{"formula": "BaMgSbBr", "sg": "P-3m1", "xc": "r2SCAN+rVV10", "energy of formation [eV/atom]": -1.5}
{"formula": "K4Ba2As2O", "sg": "I4/mmm, no. 139", "xc": "r2SCAN+rVV10", "energy of formation [eV/atom]": -1.2}
{"formula": "As2Te2S", "sg": "P2_1/c, no. 14", "xc": "r2SCAN+rVV10", "energy of formation [eV/atom]": -0.1}
{"formula": "Ca4P2I", "sg": "R-3m", "xc": "r2SCAN", "energy of formation [eV/atom]": -1.4}
{"formula": "MgBeW2N4", "sg": "R3m, no. 160", "xc": "B3LYP", "energy of formation [eV/atom]": -0.8}
{"formula": "gamma-sodium molybdate", "xc": "r2SCAN", "energy of formation [eV/atom]": -2.2, "experiment": "Na2MoO4 (II): formation enthalpy = -368 kcal/mol"}
{"formula": "Ca4MgGe2N6", "sg": "Fddd, no. 70", "xc": "r2SCAN", "energy of formation [eV/atom]": -0.9}
{"formula": "Cu2CdSiO4", "sg": "C222, no. 21", "xc": "HSE06", "energy of formation [eV/atom]": -1.5}
{"formula": "CsScW2O8", "sg": "P-3m1", "xc": "r2SCAN", "energy of formation [eV/atom]": -2.7}
{"formula": "P3N5", "sg": "Imm2", "xc": "HSE06", "energy of formation [eV/atom]": -0.1, "experiment": "P3N5 (phase not stated): formation enthalpy = -71.4 kcal/mol (relative to white phosphorus)"}
{"formula": "LiCaSi2", "sg": "Pnma, no. 62", "xc": "r2SCAN+rVV10", "energy of formation [eV/atom]": -0.5}
{"formula": "NiPdZn2", "sg": "Pmmm, no. 47", "xc": "r2SCAN", "energy of formation [eV/atom]": -0.4}
{"formula": "CrSBr (chromium sulfur bromide)", "sg": "P4_2/mmc, no. 131", "xc": "r2SCAN+rVV10", "energy of formation [eV/atom]": -1.0}
{"formula": "LaAuSb2", "sg": "P4/nmm", "xc": "r2SCAN+rVV10", "energy of formation [eV/atom]": -0.9}
{"formula": "Au4Sn5", "sg": "I4/m", "xc": "PBEsol", "energy of formation [eV/atom]": 0.0}
{"formula": "Cs2TlBiF6", "sg": "Fm-3m, no. 225", "xc": "r2SCAN", "energy of formation [eV/atom]": -2.6}
{"formula": "CuAlI4", "sg": "I-4", "xc": "r2SCAN+rVV10", "energy of formation [eV/atom]": -0.6}
{"formula": "Pd5InS", "sg": "P4/mmm", "xc": "r2SCAN", "energy of formation [eV/atom]": -0.4}
{"formula": "NaSrHg2", "sg": "Fm-3m, no. 225", "xc": "r2SCAN", "energy of formation [eV/atom]": -0.4}
{"formula": "glaserite-type K3ScV2O8", "xc": "r2SCAN", "energy of formation [eV/atom]": -2.8}
{"formula": "TiRu2Al2", "sg": "I4/mmm", "xc": "r2SCAN", "energy of formation [eV/atom]": -0.8}
{"formula": "KZnAs", "sg": "Pnma, no. 62", "xc": "HSE06+D3", "energy of formation [eV/atom]": -0.5}
{"formula": "Cs2NaBiBr6", "sg": "I4/m, no. 87", "xc": "r2SCAN+rVV10", "energy of formation [eV/atom]": -1.6}
{"formula": "RbCuSe", "sg": "P6_3/mmc, no. 194", "xc": "r2SCAN+rVV10", "energy of formation [eV/atom]": -0.8}